Simulation summary

We ran RPBE//r2SCAN+rVV10 on the reaction N-H* + Ti(OEt)4 → N-Ti(OEt)3* + EtOH (first ligand exchange) on (0001)-oriented beta-Si3N4 with surface concentrations of 6.0 NH2/nm2 and 6.0 NH/nm2 (1.50 nm² cell) (remark: not checked against measurements) and found that its adsorption energy before reaction (negative if bound) is 0.60 eV, its reaction energy (from the separated reactants to the separated products) is 0.85 eV, its reaction energy (from the separated reactants to the separated products, at the best site found) is 0.95 eV, its reaction energy (from the separated reactants to the adsorbed products, before desorption) is 1.21 eV and its desorption energy of the gaseous product is -0.36 eV. When the reaction Zr-O-H* + Sn(NMe2)4 → Zr-O-Sn(NMe2)3* + HNMe2 (next cycle's ligand exchange; following O-H* + ZrCl4 → O-ZrCl3* + HCl and then O-ZrCl3* + H2O → O-ZrCl2(OH)* + HCl and then O-ZrCl2(OH)* + H2O → O-ZrCl(OH)2* + HCl and then O-ZrCl(OH)2* + H2O → O-Zr(OH)3* + HCl; the grafted Zr is bonded to one O and one OH of the surface) on α-cristobalite SiO2(101) at a hydroxyl coverage of 4.9 nm⁻² (one OH per silanol Si) (1.63 nm² cell) is calculated with RPBE//r2SCAN+rVV10 (remark: not checked against measurements), the adsorption energy before reaction (negative if bound) is 0.06 eV, the reaction energy (from the separated reactants to the separated products) is 0.01 eV, the reaction energy (from the separated reactants to the separated products, at the best site found) is -0.50 eV, the reaction energy (from the separated reactants to the adsorbed products, before desorption) is -0.25 eV and the desorption energy of the gaseous product is 0.26 eV. We ran HSE06-D3(BJ)//r2SCAN+rVV10 on the reaction GeH3SiH3(g) + H* → GeH3* + SiH4(g) (exchange with a surface group; the molecule's Ge atom gives one of its own H atoms to the leaving group, and takes the surface's) at a surface Ge atom on hydrogen-covered germanium (001) 2×1 surface (2.56 nm² cell) (remark: not checked against measurements) and found that its adsorption energy before reaction (negative if bound) is -0.57 eV, its reaction energy (from the separated reactants to the separated products) is -0.49 eV, its reaction energy (from the separated reactants to the adsorbed products, before desorption) is -0.82 eV and its desorption energy of the gaseous product is 0.33 eV.